Simulation summary

When an In atom (with a share of the trapped electrons; neighbours O at 2.22, 2.25, 2.25, 2.28 and 2.30 Å; nearest metal Ga at 2.92 Å; 1.92 Å from the defect) at an O vacancy (charge 0; the missing O was bonded to 1 In, 1 Ga and 2 Zn; nearest metals Ga at 1.5 Å, In at 1.9 Å, Zn at 2.2 Å, Zn at 2.5 Å and In at 3.5 Å) in a-InGaZnO4 (cooling rate 270 K/ps) is calculated with LAK on r²SCAN geometries (remark: such values missed their lab check, which had only other elements; a learned potential made the glass), the quadrupole coupling C_Q of ¹¹⁵In is -143 MHz and the field-gradient asymmetry η is 0.27.